DFT results

Crystal  Symmetry  System  Method  Result  experiment
TeO  P212121  -  r2SCAN+rVV10  volume 18.3 Å³/atom  -
Co3Si  Cmcm  double counting: fixed, bands: pbesol, kelvin: 600  PBEsol+DMFT at 600 K with a fixed double counting, paramagnetic  paramagnet's gap by DMFT 0.0 eV; mass enhancement by DMFT 2.02; electronic heat capacity coefficient γ by DMFT, per formula unit 48.4 mJ/(mol K²); paramagnet's largest lasting local moment along one axis by DMFT 0.86 μB; largest instantaneous local moment along one axis by DMFT 1.61 μB  Co3Si (phase not stated): band gap = 0 eV (metallic, no gap)
MgAl10O16  No. 160  -  diffusion Monte Carlo on cohesion (with LDA's fixed nodes, against r2SCAN)  correction by diffusion Monte Carlo to the cohesive energy 0.00 eV per atom  -
CoZn (110)  No. 123  -  r2SCAN  surface energy 1.65 J/m2  -
Mg6Bi3As  No. 148  -  mBJ  calculated band gap in mBJ 1.03 eV  -
Co3RhSi2  No. 166  -  r2SCAN  energy of formation -0.38 eV/atom  -
SrN2  No. 139  -  HSE06  calculated least direct gap 1.70 eV  -
YScMnNiIr  No. 31  -  r2SCAN  energy of formation -0.59 eV/atom  -
Ge3MoN4  No. 5  -  r2SCAN  energy of formation -0.23 eV/atom  -
Fe21Ti9O40  No. 1  -  r2SCAN+U  bulk modulus 176 GPa  -
LiMnCrS3  R3c  -  a test of r2SCAN's magnetic order (no splitting calculated)  mean altermagnetic splitting in HSE06 0.000 eV  -
AgBi3  Im-3m  -  r2SCAN+rVV10  volume 29.8 Å³/atom  -